Migration of the Ar interstitial in ZB gallium monoarsenide (path: the lowest for long-range travel, charge 0) was studied in PBEsol (remark: the same calculation in r2SCAN missed its lab check), where its lowest principal component of the activation elastic dipole tensor, transition state minus the orientation average of the ground state (positive if the crystal expands) equals -2.0 eV, its intermediate principal value of the saddle-point elastic dipole tensor relative to the orientation-averaged ground state (positive = expansive) equals -0.7 eV and its maximum eigenvalue of the elastic dipole difference P_saddle − ⟨P_gs⟩, with ⟨ ⟩ the average over orientations (positive = expansive) equals 9.0 eV. Within PBEsol, migration of the Pt interstitial in cubic yttrium sesquioxide [Ia-3, #206] (path: the lowest for long-range travel, charge 0) (remark: not checked against measurements) is found to have a lowest principal component of the activation elastic dipole tensor, transition state minus the orientation average of the ground state (positive if the crystal expands) of -17.5 eV, an intermediate principal value of the saddle-point elastic dipole tensor relative to the orientation-averaged ground state (positive = expansive) of -7.2 eV and a maximum eigenvalue of the elastic dipole difference P_saddle − ⟨P_gs⟩, with ⟨ ⟩ the average over orientations (positive = expansive) of 2.2 eV. Migration of the Hf interstitial in anatase titanium(IV) oxide (path: the lowest for long-range travel, charge +4) was studied in r²SCAN (remark: not checked against measurements), where its lowest principal component of the activation elastic dipole tensor, transition state minus the orientation average of the ground state (positive if the crystal expands) equals -13.2 eV, its intermediate principal value of the saddle-point elastic dipole tensor relative to the orientation-averaged ground state (positive = expansive) equals -2.4 eV and its maximum eigenvalue of the elastic dipole difference P_saddle − ⟨P_gs⟩, with ⟨ ⟩ the average over orientations (positive = expansive) equals 5.8 eV. Within r²SCAN, migration of the Sn(Ca)–V(Ca) pair in fluorite calcium difluoride (path: the lowest for long-range travel, charge 0) (remark: a rival form or path lies close; not checked against measurements) is found to have a lowest principal component of the activation elastic dipole tensor, transition state minus the orientation average of the ground state (positive if the crystal expands) of 0.7 eV, an intermediate principal value of the saddle-point elastic dipole tensor relative to the orientation-averaged ground state (positive = expansive) of 9.9 eV and a maximum eigenvalue of the elastic dipole difference P_saddle − ⟨P_gs⟩, with ⟨ ⟩ the average over orientations (positive = expansive) of 16.7 eV. Migration of the Nb(Zr)–V(Zr) pair in rock-salt zirconium(III) nitride [Fm-3m, #225] (path: the lowest for long-range travel) was studied in r²SCAN (remark: a rival form or path lies close; not checked against measurements), where its lowest principal component of the activation elastic dipole tensor, transition state minus the orientation average of the ground state (positive if the crystal expands) equals 2.8 eV, its intermediate principal value of the saddle-point elastic dipole tensor relative to the orientation-averaged ground state (positive = expansive) equals 9.6 eV and its maximum eigenvalue of the elastic dipole difference P_saddle − ⟨P_gs⟩, with ⟨ ⟩ the average over orientations (positive = expansive) equals 26.6 eV. Within r²SCAN, migration of the Ge interstitial in alpha-beryllium monoxide (path: the lowest for long-range travel within one plane, charge 0) (remark: a rival form or path lies close; not checked against measurements) is found to have a lowest principal component of the activation elastic dipole tensor, transition state minus the orientation average of the ground state (positive if the crystal expands) of -12.1 eV, an intermediate principal value of the saddle-point elastic dipole tensor relative to the orientation-averaged ground state (positive = expansive) of 11.6 eV and a maximum eigenvalue of the elastic dipole difference P_saddle − ⟨P_gs⟩, with ⟨ ⟩ the average over orientations (positive = expansive) of 15.2 eV. Within r²SCAN, migration of the Au interstitial in BN (boron nitride) [F-43m, #216] (path: the lowest for long-range travel, charge -1) (remark: not checked against measurements) is found to have a lowest principal component of the activation elastic dipole tensor, transition state minus the orientation average of the ground state (positive if the crystal expands) of -11.6 eV, an intermediate principal value of the saddle-point elastic dipole tensor relative to the orientation-averaged ground state (positive = expansive) of 5.7 eV and a maximum eigenvalue of the elastic dipole difference P_saddle − ⟨P_gs⟩, with ⟨ ⟩ the average over orientations (positive = expansive) of 26.2 eV. Within PBEsol, migration of the Na interstitial in sphalerite zinc monoselenide (path: the lowest for long-range travel, charge +1) (remark: not checked against measurements) is found to have a lowest principal component of the activation elastic dipole tensor, transition state minus the orientation average of the ground state (positive if the crystal expands) of -2.0 eV, an intermediate principal value of the saddle-point elastic dipole tensor relative to the orientation-averaged ground state (positive = expansive) of 4.6 eV and a maximum eigenvalue of the elastic dipole difference P_saddle − ⟨P_gs⟩, with ⟨ ⟩ the average over orientations (positive = expansive) of 4.6 eV. Vacancy-mediated vanadium diffusion on the Ta sublattice in bcc elemental tantalum (path: the lowest for long-range travel) was studied in r²SCAN (remark: a rival form or path lies close; the same calculation in PBEsol missed its lab check), where its lowest principal component of the activation elastic dipole tensor, transition state minus the orientation average of the ground state (positive if the crystal expands) equals 0.9 eV, its intermediate principal value of the saddle-point elastic dipole tensor relative to the orientation-averaged ground state (positive = expansive) equals 3.0 eV and its maximum eigenvalue of the elastic dipole difference P_saddle − ⟨P_gs⟩, with ⟨ ⟩ the average over orientations (positive = expansive) equals 3.0 eV.